formula & case & method & remark & result \\
\hline
bare TiN(100) & surface Ti atom (bonded to 5 N, and to N of the adsorbate; level with the adsorbate-free surface's top heavy atom; one of 2 alike) beside the adsorbed product of the step N2H4 → NHNH2* + H* (N2H4 dissociates at a bond to H), coverage 0.86 per nm² & PBEsol ΔSCF on r2SCAN+rVV10 geometries & its lab check passed, but had no case like this; the program warned about the relaxation's electronic state; its calibration, in a metal, may not carry over; the product may have lower forms & E$_{B}$(Ti 2p3/2) (E$_{F}$ = 0, calibrated to one experimental line) 454.97 eV \\
pristine anatase TiO$_{2}$(101) & surface Ti atom (bonded to 5 O; 4.5 Å below the adsorbate-free surface's top heavy atom) beside reacted XeF2 (split into Xe (with no bond to the surface) and 2 × F (on Ti)), adsorbed at an areal density of 0.86/nm² & PBEsol ΔSCF on r2SCAN+rVV10 geometries & its lab check passed, but had no case like this; its calibration, in a metal, may not carry over; other products may be lower; less sure for a transition metal in a compound & BE(Ti 2p3/2) relative to E$_{vac}$ of the surface prior to adsorption (single-line experimental calibration) 462.80 eV \\